First-principles data

With r²SCAN, we obtain for C1 Ga1 Nb1 Ti1 (P-3m1) a modulus of rigidity of 118 GPa and a Young's modulus E of 288 GPa.